Simulation summary

formula & case & method & remark & core-level O 1s binding energy (from the vacuum level of the adsorbate-free surface, calibrated to one measured line) [eV] & core-level O 1s binding-energy shift (relative to the substrate's own line) [eV] \\
\hline
hydroxylated α-cristobalite SiO$_{2}$(101) (single silanols, 4.9 OH/nm²) & surface O atom (bonded to Si, and to Nb of the adsorbate; 0.1 Å below the adsorbate-free surface's top heavy atom) beside reacted Nb(NtBu)(NEt2)3 (turned into C16H41N4Nb (with H2 from the slab, on O)), adsorbed at a surface density of 0.61 × 10¹⁴ per cm² & HSE06 ΔSCF on r2SCAN+rVV10 geometries & its lab check passed, but had no case like this; other products may be lower & 536.44 & -1.51 \\
a-Al$_{2}$O$_{3}$ (7.2 OH/nm²) & surface O atom (bonded to H and 2 Al; donating an H bond to O; 2.5 Å below the adsorbate-free surface's top heavy atom) beside reacted PCl3 (split into Cl2P (on O) and HCl (with H from the slab, with no bond to the surface)), adsorbed at a surface density of 0.90 × 10¹⁴ per cm² & PBEsol ΔSCF on r2SCAN+rVV10 geometries & its lab check passed, but had no case like this; one small patch, and a learned potential made the glass; the surface is metastable, as it has a lower form; other products may be lower & 537.75 & 1.71 \\
a-HfO$_{2}$ (6.7 OH/nm²) & O atom (bonded to H and C, and to Hf of the surface) of intact adsorbed iPrOH, adsorbed at a surface density of 0.84 × 10¹⁴ per cm² & HSE06 ΔSCF on r2SCAN+rVV10 geometries & its lab check passed, but had no case like this; one small patch, and a learned potential made the glass & 537.84 & 3.49 \\